| compound | space group | case | functional | remark | result |
|---|---|---|---|---|---|
| monoclinic HfO2 | P21/c | In on Hf's site next to Sc on Hf's site, charge -1, spin 1/2, about C1 symmetry, nucleus: In with 7 O at 2.10 to 2.40 Å, part of the defect, 2.4 Å from the atom with the most spin | hybrid DFT (HSE06) | a lower, rearranged state exists | e²Qq/h of ¹¹⁵In 155 MHz; asymmetry of the EFG tensor 0.14; atomic spin population (Voronoi partitioning) 0.002 electrons; s contribution to the site's PAW-sphere spin magnetisation -0.006 electrons; p contribution to the site's PAW-sphere spin magnetisation -0.003 electrons; d-orbital spin population in the atom's PAW sphere 0.007 electrons |
| cubic indium sesquioxide | - | Os incorporated on the In sublattice (Os_{In}), charge +1, spin 1, on the In site with 6 O at a mean 2.18 Å, about Ci symmetry, nucleus: In with 6 O at 2.12 to 2.29 Å, 3.36 Å from the atom with the most spin, mean of 2 alike | r2SCAN on HSE06 geometries | - | e²Qq/h of ¹¹⁵In 156 MHz; atomic spin population (Voronoi partitioning) 0.013 electrons |
| rutile tin(IV) oxide | #136 | In incorporated on the Sn sublattice (In_{Sn}), charge +1, spin 1, about C2v symmetry, nucleus: In with 6 O at 2.06 to 2.31 Å, part of the defect, 2.3 Å from the atom with the most spin | DD-PBE0 on HSE06 geometries | - | e²Qq/h of ¹¹⁵In 228 MHz; atomic spin population (Voronoi partitioning) -0.009 electrons |